{"compound": "La3Au2In9", "space_group": "#71", "method": "r²SCAN", "mean Bader basin volume (La) [Å³]": 25.0, "mean Bader basin volume (Au) [Å³]": 26.4, "mean Bader basin volume (In) [Å³]": 25.6}